Simulation summary

r2SCAN+U gives MnP2O6 (space group C2/c) a nearest neighbours (P–O) of 1.47 Å and a nearest neighbours (Mn–O) of 2.08 Å. r2SCAN predicts that B2Ir3La (space group P6/mmm) has a nearest neighbours (Ir–B) of 2.23 Å and a nearest neighbours (La–La) of 3.10 Å. r2SCAN+rVV10 predicts that germanium antimonide (space group R-3m) has a nearest neighbours (Ge–Ge) of 2.44 Å and a nearest neighbours (Ge–Sb) of 2.66 Å. r2SCAN predicts that ordered Ga0.25Al0.75N (space group Cm) has a nearest neighbours (Al–N) of 1.88 Å and a nearest neighbours (Ga–N) of 1.93 Å. r2SCAN+rVV10 predicts that As2ORb2Sc2 (space group I4/mmm) has a nearest neighbours (Sc–O) of 2.19 Å, a nearest neighbours (Sc–As) of 2.82 Å and a nearest neighbours (Rb–O) of 3.20 Å. r2SCAN predicts that Ca2NbNiO6 (space group P2_1/m) has a nearest neighbours (Ni–O) of 1.95 Å, a nearest neighbours (Nb–O) of 1.96 Å and a nearest neighbours (Ca–O) of 2.30 Å. r2SCAN+rVV10 gives CdCl2IIn (space group P2_1/m) a nearest neighbours (Cd–Cl) of 2.46 Å, a nearest neighbours (Cd–I) of 2.81 Å and a nearest neighbours (In–Cl) of 3.11 Å. r2SCAN+U gives CrMn2O6Sb (space group P2_1/c) a nearest neighbours (Cr–O) of 1.98 Å, a nearest neighbours (Sb–O) of 1.98 Å and a nearest neighbours (Mn–O) of 2.13 Å. r2SCAN gives SrZrN2 (space group R-3m) a nearest neighbours (Zr–N) of 2.28 Å and a nearest neighbours (Sr–N) of 2.63 Å. r2SCAN+rVV10 predicts that At2Gd2Ge (space group P-3m1) has a nearest neighbours (Gd–Ge) of 2.93 Å and a nearest neighbours (Gd–At) of 3.26 Å. r2SCAN+rVV10 gives AsTe2Zr2 (space group R-3m) a nearest neighbours (Zr–As) of 2.72 Å and a nearest neighbours (Zr–Te) of 2.90 Å. r2SCAN+rVV10 gives Nb3Te4 (space group P6_3/m) a nearest neighbours (Nb–Te) of 2.78 Å.